{"compound": "MoO6W", "space_group": "Imma, orthorhombic", "system": "+3% biaxial strain in (001), no Poisson relaxation", "method": "r²SCAN", "remark": "doubtful", "strain energy E_s [meV per atom]": 37.26}
{"compound": "Ag3Al8Cu", "space_group": "C222, orthorhombic", "system": "+0.8% biaxial strain parallel to (001)", "method": "PET-OMAD-S (machine-learned potential)", "strain energy E_s [meV per atom]": 0.727, "mean biaxial stress (tension positive) [GPa]": 0.860}
{"compound": "tin diselenide (SnSe2)", "system": "isolated sheet, ε_biax = -1.2% in plane", "method": "DFT-LDA", "strain energy E_s [meV per atom]": 3.564, "mean in-plane stress (σ_xx + σ_yy)/2 (negative in compression) [N/m]": -1.088}
{"compound": "GaGeSbTe4", "system": "isolated sheet, ε_biax = +2.4% in plane", "method": "PET-OMAD-S (machine-learned potential)", "strain energy E_s [meV per atom]": 6.430, "mean in-plane stress (σ_xx + σ_yy)/2 (negative in compression) [N/m]": 2.001}
{"compound": "AlTa", "space_group": "P4/mmm, tetragonal", "system": "uniaxial strain ∥ [001]: -1%", "method": "PET-OMat-S (machine-learned potential)", "strain energy E_s [meV per atom]": 0.720, "uniaxial stress (+ tensile, − compressive) [GPa]": -1.077}
{"compound": "Al5Ni3", "space_group": "P4/mmm, tetragonal", "system": "+2% biaxial strain parallel to (001)", "method": "EAM (force field)", "remark": "doubtful: it relaxed to a cell whose proportions differ from the given one's by over 8%", "strain energy E_s [meV per atom]": 2.003, "mean biaxial stress (tension positive) [GPa]": 1.123}
{"compound": "GeSi5", "space_group": "P3m1, trigonal", "system": "+2.25% biaxial strain parallel to (0001)", "method": "MS2", "strain energy E_s [meV per atom]": 14.43, "mean biaxial stress (tension positive) [GPa]": 4.840}
{"compound": "AlN4Sc3", "space_group": "Cmmm, orthorhombic", "system": "-0.8% biaxial strain parallel to (001)", "method": "PET-OMAD-S (machine-learned potential)", "strain energy E_s [meV per atom]": 1.982, "mean biaxial stress (tension positive) [GPa]": -3.853}
{"compound": "indium arsenide (InAs)", "system": "+1.2% biaxial strain parallel to (111)", "method": "PBEsol+D3(BJ)", "strain energy E_s [meV per atom]": 2.841, "mean biaxial stress (tension positive) [GPa]": 1.368}
{"compound": "PX-phase lead titanate", "system": "+2.25% biaxial strain in (001), no Poisson relaxation", "method": "GGA-PBEsol", "strain energy E_s [meV per atom]": 3.957, "mean biaxial stress (tension positive) [GPa]": 2.219}
{"compound": "N3NbTaV", "space_group": "P-6, hexagonal", "system": "-3% biaxial strain parallel to (0001)", "method": "PET-MAD-S 1.6 (machine-learned potential)", "strain energy E_s [meV per atom]": 38.09, "mean biaxial stress (tension positive) [GPa]": -19.62}
{"compound": "Ir2O8RuTi", "space_group": "Cmm2, orthorhombic", "system": "uniaxial strain ∥ [010]: -0.8%", "method": "SevenNet-0 (machine-learned potential)", "strain energy E_s [meV per atom]": 0.657, "uniaxial stress (+ tensile, − compressive) [GPa]": -2.404}
{"compound": "GeSn2N4", "space_group": "P21/m", "system": "+2% uniaxial strain along [001], other dimensions held", "method": "MACE-MPA-0 (machine-learned potential)", "strain energy E_s [meV per atom]": 3.233, "uniaxial stress (+ tensile, − compressive) [GPa]": 3.289}
{"compound": "zirconium nitride fluoride (ZrNF)", "space_group": "F-43m, cubic", "system": "uniaxial strain ∥ [001]: -0.5%", "method": "PET-OMat-S (machine-learned potential)", "strain energy E_s [meV per atom]": 0.324, "uniaxial stress (+ tensile, − compressive) [GPa]": -1.810}
{"compound": "CrO6W", "space_group": "Cmm2, orthorhombic", "system": "[010], [001] shear strain component = +5.4%", "method": "GGA-PBE", "strain energy E_s [meV per atom]": 5.629, "shear stress σ_s [GPa]": 2.437}
{"compound": "InI", "system": "sheet, +0.5% uniaxial strain in its plane, at right angles to a shortest lattice vector", "method": "GGA-PBE", "strain energy E_s [meV per atom]": 0.005, "uniaxial stress (tension positive) [N/m]": 0.038}